Zr(NEtMe)4 adsorbed on α-cristobalite SiO2(101) with 4.9 single silanols per nm² (adsorbed as the whole molecule, 0.61 per square nanometre) was studied in r²SCAN+rVV10 (remark: at best metastable, as a reacted form is lower in r2SCAN+rVV10), where its Bader charge on the adsorbate (net, positive for electron loss) equals 0.14 e and its change in vacuum level on adsorption equals -0.57 eV.
Within r2SCAN, oxygen vacancy (V_O) in amorphous indium gallium zinc oxide with In:Ga:Zn = 1:3:2 (mean over O sites with In2Ga1Zn1 coordination) (remark: a learned potential made the glass; not checked against measurements) is found to have an energy relative to the mean O site, charge state +2 of -0.15 eV.
The band of the O-H stretch of OH bonded to two Zn (the higher in wavenumber of 2 such; one mode per cell) on amorphous InGaZnO4 with 6.9 OH per nm² (1.2 nm² cell) was studied in rev-vdW-DF2 (remark: not checked against measurements; one small patch, and a learned potential made the glass), where its absolute IR intensity A per cell (E-field perpendicular to the surface) equals 15 km/mol.
Within PBEsol ΔSCF on r²SCAN+rVV10 geometries, a C atom (bonded to 3 H and C; 2.9 Å above the adsorbate-free surface's top heavy atom) of intact adsorbed AlEt3 on clean Cu(111) (surface coverage 1.14 nm⁻²) (remark: not checked against measurements) is found to have a core-level C 1s binding-energy shift (relative to C bonded to 3 H and C in gaseous AlEt3, after adding the adsorbate-free surface's work function) of -1.22 eV.
aqueous [RuF(OH)4(H2O)]⁻ (octahedral, triplet) was studied in ωB97M-V/SMD//B3LYP-D4 with 12 explicit outer waters (remark: a structure keeps a stray imaginary mode), where its total IAO charge of the explicit outer hydration shell equals -0.31 e.
The reaction Si-H* + aniline → Si-NHPh* + H2 on β-Si3N4(0001) with 6.0 Si-H/nm² and 6.0 NH/nm² (10 Pa gas pressure, 1.50 nm² cell) was studied in transition-state theory on HSE06-D3(BJ)//r²SCAN+rVV10 (remark: r2SCAN+rVV10 missed its lab check on sticking probabilities), where its Arrhenius activation energy Ea with the adsorbed state as initial state, T = 250 °C equals 2.25 eV, its log10 of the rate constant from the adsorbed state in s⁻¹ at 250 °C equals -9.5, its log10(k_−1/s⁻¹) for the reverse step at 250 °C equals -12.4 and its log10 γ (γ = reaction probability per collision) at 250 °C equals -20.2.
m-phase ZrO2 (P21/c) with a titanium content of 18.8% of all cations (σ = 0, single SQS configuration, Zr26Ti6O64) was studied in HSE06, where its average low-frequency dielectric constant at constant strain equals 22.1, its lowest principal clamped static permittivity ε^S equals 17.4, its intermediate principal component of the static permittivity tensor (clamped) equals 22.7 and its highest principal static relative permittivity at constant strain equals 26.2.
Within ωB97X-D3(BJ), gaseous Rh(OH)3⁺ (doublet, cation of: trihydroxorhodium) is found to have a Hirshfeld charge of the rhodium atom of 0.95 e, a minimum Hirshfeld charge of any OH ligand of 0.01 e, a maximum Hirshfeld group charge q(OH) of an individual hydroxo ligand of 0.02 e, a Hirshfeld spin density on Rh of 0.85, a min ρ_spin(OH ligand, Hirshfeld) of 0.04 and a maximum Hirshfeld spin population (α − β) of one coordinated OH group of 0.07.
Within PBEsol ΔSCF on r²SCAN+rVV10 geometries, a Cl atom (in Cl3Zr; bonded to Zr) of the adsorbed product of the step O-H* + ZrCl4 → O-ZrCl3* + HCl on hydroxylated monoclinic HfO2(-111), with 2.3 terminal OH and 2.3 bridging OH per nm² (coverage 0.76 per nm²) (remark: its lab check passed, but had no case like this; the product may have lower forms) is found to have a Cl 2p3/2 BE (vs. E_vac of the adsorbate-free surface, one-point calibration to experiment) of 203.74 eV.
Within r²SCAN+rVV10, tetragonal ZrO2 (P42/nmc) whose O sites are 1.56% vacant, uncompensated (lattice-matched to the (111) plane of the polar phase at +2% biaxial strain, in its own lowest-energy orientation, Zr32O63 supercell) (remark: not checked against measurements) is found to have an average ion-clamped dielectric constant ε∞ of 5.25.
The reaction Si-N + H2S → Si-SH + H-N of one molecule with one Si-N bond in hydrogenated amorphous silicon nitride (a-SiN:H, 20 at.% H, Si44N62H26 supercell) (at one 1.79 Å bond picked for a low transition state, with the attacked Si bonded to 1 H and 3 N, and the leaving N to 1 H and 2 Si at angles of 119° and 126° to the bond) was studied in rev-vdW-DF2 on r²SCAN+rVV10 geometries (remark: not checked against measurements; the glass is a bond-switching model; includes a lasting rearrangement of the glass), where its ΔE(free molecule + empty glass → pre-reaction complex) equals 0.07 eV.
the reaction CH3NH2* → CH3* + NH2* on Si/Ti-terminated C54-TiSi2(131) (axes a < b < c) was studied in harmonic transition-state theory on r²SCAN+rVV10//rev-vdW-DF2 (remark: the same calculation in rev-vdW-DF2 missed its lab check on barriers), where its log10(kf/s⁻¹) at 200 °C equals -7.8, its log10(kf/s⁻¹) at 300 °C equals -4.3, its log10(kf/s⁻¹) at 400 °C equals -1.8, its log10 of the backward rate constant in site⁻¹ s⁻¹ at 300 °C and unit coverages equals -8.4 and its log10 of the reactive sticking coefficient at 300 °C equals -5.9.
NiAs-type IrSn [P6_3/mmc] (relaxed using the r2SCAN functional) was studied in r²SCAN with spin–orbit coupling + Boltzmann transport with a constant mean free path (remark: the same calculation in r2SCAN missed its lab check; a component's sign depends on the scattering that is assumed), where its initial slope dρ_H/dB of the ordinary Hall resistivity for B ∥ a at 295 K (negative if electron-like) equals -0.865 ×10⁻¹⁰ m³/C, its low-field ordinary RH (295 K, H ∥ c) equals -0.706 ×10⁻¹⁰ m³/C and its ordinary RH at 295 K (low-field limit, directional average, negative if electron-like) equals -0.812 ×10⁻¹⁰ m³/C.
Within r²SCAN+rVV10 on rev-vdW-DF2 geometries, an ordered monolayer of the phosphonic acid C12H27O3P (R-PO(OH)2 → RPO3* + H2, R = dodecyl) on clean Mo(110) (coverage 4.77 molecules nm⁻², 1 per surface cell) (remark: not checked against measurements) is found to have a reaction energy per molecule relative to the uncoated surface and gas-phase molecules (negative = favorable) of -4.31 eV and a surface work function prior to functionalisation of 4.76 eV.
Within rev-vdW-DF2//r²SCAN+rVV10, Si2H6 on an unpassivated Si0.5Ge0.5(100) film surface, buckled dimers, primitive (2×2) reconstruction (coverage 0.82 per nm², reacted: split into SiH3 (on Si) and SiH3 (on Ge), 1 Si-Si bond opened) (remark: the same calculation in r2SCAN+rVV10 missed its lab check; one random arrangement of the alloy; other products may be lower) is found to have a reactive adsorption energy relative to the gas-phase molecule (negative = exothermic) of -1.89 eV.
Os lattice-matched in-plane to an Cu(111) substrate was studied in r²SCAN+rVV10 (remark: this method missed its lab check on wetting), where its energy per atom to add ML 1, referenced to strain-free bulk metal (negative if wetting) equals 1.16 eV, its formation energy per atom of monolayer 2 relative to the unstrained bulk metal equals 0.70 eV, its formation energy per atom of monolayer 3 relative to the unstrained bulk metal equals 0.78 eV, its formation energy of the first monolayer per unit area, from the bulk metal and the bare substrate equals 3.37 J/m², its adsorption energy per atom of the first monolayer, free-atom reference (positive = exothermic) equals 7.41 eV and its ΔE_bury per atom (first ML beneath one substrate layer) equals 0.04 eV.
monoclinic (P21/c) Hf0.5Zr0.5O2 with V on 6.25% of the cation sites and N on 3.12% of the anion sites (stress-free, one quasi-random Hf15Zr15V2O62N2 cell) was studied in r²SCAN+rVV10, where its β angle equals 99.3 deg and its cell volume normalised by the number of cation sites equals 34.43 Å^3.
the gas-phase dissociation Mo(iPrCp)H2⁺ (rearranged) → MoH2 + iPrCp⁺ (rearranged) was studied in ωB97M-V//ωB97X-D3(BJ) (remark: not checked against measurements), where its dissociation energy D_0 equals 4.23 eV.
Within HSE06, Sn on Ga's site in zinc-blende GaAs [F-43m] (in its lowest form at each charge) is found to have an elastic dipole P at charge +1, Fermi level at the valence band maximum, with Pij = P δij (positive for expansion of the host) of 5.4 eV.
gaseous SbF3 (name: antimony trifluoride) was studied in r²SCAN-D4//ωB97X-D3(BJ) (remark: not checked against measurements), where its vertical ionisation energy (VIE) equals 12.04 eV, its adiabatic ionisation potential (AIP) equals 11.80 eV, its adiabatic electron affinity Eea equals 1.04 eV and its negative-ion vertical detachment energy equals 2.82 eV.
Within r²SCAN-D4//ωB97X-D3(BJ), the gas-phase dissociative electron attachment e⁻ + InH2(hmds) → InH2⁻ + hmds (hmds: bis(trimethylsilyl)amido) (remark: not checked against measurements) is found to have a thermodynamic threshold (T = 0 K) of 1.94 eV.
interstitial Ru in amorphous Zr2Al2O7 (defect charge 0, ensemble average over cells) was studied in r2SCAN (remark: not checked against measurements; a learned potential made the glass), where its Em for migration 10 Å away from the lowest-energy site equals 2.69 eV.
Within r²SCAN+rVV10, wurtzite Al0.83Sc0.17N containing 16.7 at.% lutetium relative to total cations (σ = 0, single SQS configuration, Al32Sc8Lu8N48) is found to have an ECN of N of 3.7 and an average first-shell bond length of N of 1.953 angstrom.
Within transition-state theory on r²SCAN+rVV10, the reaction Si-O + H2O → Si-OH + H-O of one molecule with one Si-O bond in amorphous Zn2SiO4 (at one 1.62 Å bond picked for a low transition state, with the attacked Si bonded to 4 O, and the leaving O to 1 Si and 2 Zn at angles of 95° and 142° to the bond) (remark: not checked against measurements; a learned potential made the glass; other bonds change too; the search is unsure in glasses with a metal; rough, as the saddle's unstable mode wasn't resolved; the attacked bond doesn't fully break; includes a lasting rearrangement of the glass; no tunnelling or back reaction) is found to have a decadic logarithm of the rate in s⁻¹, normalised per bond, with the dissolved molecules in equilibrium with 1 bar of gas at 400 °C of 5.6 and a decadic logarithm of the rate in s⁻¹, normalised per bond, with the dissolved molecules in equilibrium with 1 bar of gas at 900 °C of 5.1.
the reaction in which H2O2 oxidises the Ge–Ge bond of the germanium model fragment Ge(GeH3)F2-GeH3 in an aqueous medium (reactants plus 3 explicit H2O, etchant conc. 1 M, multistep oxidative route) was studied in ωB97M-V/SMD//B3LYP-D4 (remark: this method missed its lab check), where its Gibbs free energy of the reactant complex relative to the separated reactants at 25 °C equals 23.8 kJ/mol, its Gibbs free energy of the first transition state (Ge-O bond formation and 2 H transfers) relative to the separated reactants at 25 °C equals 58.5 kJ/mol, its G(adduct intermediate) − G(separated reactants) at 25 °C equals 55.1 kJ/mol, its ΔG(isolated reactants → TS2) at 25 °C (Ge-O forms while Ge-Ge and O-O break in TS2) equals 118.7 kJ/mol and its product-complex free energy at 25 °C, referenced to the free reactants equals -351.8 kJ/mol.
Within r²SCAN+rVV10, HfO2:Sr (Pca2₁, 3.12% cation-site substitution, 1.56% of O sites vacant for charge balance) (no applied stress, Hf31SrO63 quasirandom supercell (one configuration), homogeneous reversal via polar-spacer layer interchange) (remark: another path to the same state is lower) is found to have a volume per cation site at the transition state of 35.43 Å^3 and a theoretical band-gap energy (at the transition state) of 4.26 eV.
Within harmonic transition-state theory on rev-vdW-DF2, the reaction BNB* → BN* + B* on Ru(10-15) (remark: this method missed its lab check on barriers) is found to have a log10(kf/s⁻¹) at 200 °C of 0.6, a log10(kf/s⁻¹) at 300 °C of 2.8, a log10(kf/s⁻¹) at 400 °C of 4.3 and a log10 of the backward rate constant in site⁻¹ s⁻¹ at 300 °C and unit coverages of 0.7.
Within PBEsol on r²SCAN+rVV10 geometries, Y substituting for Hf paired with an O vacancy at the 180° domain wall on (010) in polar orthorhombic (Pca2₁) HfO2 (tetragonal mode preserved across the wall, polar layers in registry, charge state +1, defect pair at (0, 0, 0) and (0.25, -0.25, 0.25) in the nonpolar parent cell, 3-fold coordinated O site, one pair per 53 Å² of wall, wall motion with O remaining inside its cation tetrahedron) (remark: not checked against measurements) is found to have a domain-wall motion barrier without the defect, for the same wall area of 0.234 eV.
Within r²SCAN+rVV10 with HSE06 band edges, an interstitial Ti atom in trigonal Te (chemical potentials referenced to the elemental phases) (remark: an unsure finite-size correction; a lower state may be missing; not checked against measurements) is found to have a formation energy with the Fermi level at midgap of -0.31 eV and a q minimizing the formation energy E_f(q) at EF = Eg/2 above the VBM of 1 e.
Within LAK on r²SCAN geometries, a Ga atom (bonded to 4 O; to 5 O without the defect; 2.24 Å from the defect) at an O vacancy (charge 0; the missing O was bonded to 4 Ga; nearest metals Ga at 1.4 Å, Ga at 2.0 Å, Ga at 2.1 Å, Ga at 2.2 Å and Ga at 3.4 Å) in Ga2O3 (amorphous) (remark: such values missed their lab check; a learned potential made the glass) is found to have a ⁷¹Ga quadrupole coupling constant (C_Q) of -17.5 MHz.
Within rev-vdW-DF2, atomic H adsorbed on Al-terminated RuAl(100) precovered with 1.9 tmm per nm² (1.07 nm² cell, tmm: trimethylenemethane) (remark: this method missed its lab check on clean surfaces) is found to have a formation energy with H2(g) as the reference state of -0.18 eV and a shift in adsorption energy vs. the clean surface (positive if weaker) of 0.01 eV.
Within CCSD(T)//ωB97X-D3(BJ), the gas-phase dissociative ionization e⁻ + Se(OH)(OEt) → Se(OH)⁺ + OEt + 2 e⁻ (remark: not checked against measurements; a structure keeps a stray imaginary mode) is found to have a thermodynamic threshold (T = 0 K) of 11.66 eV.